At the DFT (r2SCAN) level, Al5 Ni4 Pt1 (space group P4/m, #83) ((001)-plane biaxial strain: -3%, cell clamped out of plane) shows a calculated band gap of 0.00 eV. According to DFT (PBEsol), 4H-zinc sulfide has a calculated band gap of 2.12 eV. As measured, it has a band gap of 3.85 eV (4H). At the SCAN+rVV10 level, Sc1 Se3 Si1 (space group P-31m, #162) shows a calculated band gap of 1.42 eV. According to hybrid DFT (HSE06), Au1 La3 O6 (space group P2/m, #10) has a calculated band gap of 3.32 eV. At the CAM-B3LYP+SOC level, Y4Al3N7 (space group R3m) shows a calculated band gap of 4.06 eV. At the DFT (r2SCAN) level, Nb4W5Mo (space group P4/mmm) (-0.8% uniaxial strain along [100]) shows a calculated band gap of 0.00 eV. According to DFT (r2SCAN), Ba2 O4 Ta1 (space group I4/mmm, #139) (ε_[001] = +0.8%, uniaxial) has a calculated band gap of 0.00 eV. According to hybrid DFT (HSE06), Re5In (space group Cmmm) has a calculated band gap of 0.00 eV. According to HSE06+D3(BJ), Hf1 Pt1 Se4 (space group P1, #1) has a calculated band gap of 1.09 eV. At the r2SCAN+SOC level, Hf2Ti4NiSb (space group Pm) (+1.6% biaxial strain in the (100) plane) shows a calculated band gap of 0.00 eV. At the HSE06+D3(BJ) level, C<sub>48</sub>H<sub>20</sub>Cl<sub>4</sub> (space group P-1, #2) (external pressure of 2 GPa) (remark: doubtful: the cell isn't fully relaxed) shows a calculated band gap of 2.51 eV. At the GW (G0W0 from PBEsol) level, BeO (space group P42/mnm) (+1% biaxial strain in the (001) plane, other dimensions held) shows a calculated band gap of 9.76 eV. Experiment gives unstrained BeO (P63mc) a band gap of 10.59 eV (ground-state structure, not zinc-blende). At the HSEsol level, O5 Ti1 W1 (space group Cm, #8) shows a calculated band gap of 2.14 eV. According to DFT-LDA, Hf2Ni4ZnGa (space group P-3m1) has a calculated band gap of 0.00 eV. According to hybrid DFT (HSE06), Ag1 In4 Ni2 (space group R-3m, #166) has a calculated band gap of 0.00 eV. According to hybrid DFT (HSE06), Ca1 O6 W1 Zr1 (space group P312, #149) has a calculated band gap of 5.01 eV. At the DFT (r2SCAN) level, Al1 Pt6 Y2 (space group C2/m, #12) (under biaxial strain of +0.75% in the (001) plane) shows a calculated band gap of 0.00 eV. At the DFT (PBEsol) level, double perovskite strontium aluminum tantalate (space group Fm-3m, #225) shows a calculated band gap of 3.61 eV. At the hybrid DFT (HSE06) level, cubic perovskite potassium magnesium chloride shows a calculated band gap of 5.76 eV. According to OFR2, Cd2 Cs1 Na1 Sb2 (space group P-3m1, #164) (ε_[1-100] = -3%, uniaxial) has a calculated band gap of 0.00 eV. At the hybrid DFT (HSE06) level, KU2Te6 (space group Immm) shows a calculated band gap of 0.00 eV. At the optB88-vdW level, sulfur trioxide (SO<sub>3</sub>) (space group P2<sub>1</sub>/c, #14) shows a calculated band gap of 6.00 eV. At the hybrid DFT (HSE06) level, Pd1 Rh5 (space group P-3m1, #164) shows a calculated band gap of 0.00 eV. According to hybrid DFT (HSE06), Be1 C1 N2 (space group I-42d, #122) (under biaxial strain of +0.75% in the (001) plane) has a calculated band gap of 5.92 eV. At the DFT (r2SCAN) level, Al3 Rh2 Ru1 (space group P4/mmm, #123) (in the RuRh<sub>2</sub>Ga<sub>3</sub> lattice) shows a calculated band gap of 0.00 eV. At the hybrid DFT (HSE06) level, Ag1 Au4 Ga1 (space group Cmmm, #65) shows a calculated band gap of 0.00 eV. At the HSE03 level, Au1 Mo2 Se4 (space group Fd-3m, #227) (in the Cr<sub>2</sub>AuSe<sub>4</sub> lattice) shows a calculated band gap of 0.00 eV. At the mBEEF level, Al1 Mn1 O6 Sc2 (space group R3, #146) shows a calculated band gap of 0.00 eV. According to optB88-vdW, Ca2OsBiO6 (space group R-3) (-3% biaxial strain in the (0001) plane, other dimensions held) has a calculated band gap of 0.00 eV. At the DFT (PBEsol) level, Co1 Pd1 Ti6 (space group Pm-3, #200) shows a calculated band gap of 0.00 eV. At the DFT (r2SCAN) level, spinel ZnTi<sub>2</sub>O<sub>4</sub> (under biaxial strain of +2% in the (111) plane) shows a calculated band gap of 0.00 eV. At the hybrid DFT (HSE06) level, Li2 Sc1 Te4 Y1 (space group P-1, #2) shows a calculated band gap of 0.82 eV.